First-principles data

low-density non-crystalline InGaZnO$_4$ (mass density 4.75 g/cm³), O atom (bonded to 3 In; 3.28 Å from the defect) at an O vacancy holding one H (charge -1; as H on metal; the missing O was bonded to 2 In and 1 Ga; nearest metals Ga at 1.7 Å, In at 2.6 Å, Ga at 3.2 Å, Zn at 3.3 Å and In at 3.5 Å); HSE06 on r2SCAN geometries (remark: such values missed their lab check; a learned potential made the glass; it may ionize in a larger cell; metals trap two of the electrons, and in HSE06 such forms are almost never as stable as charge +1); C_Q(¹⁷O): 4.43 MHz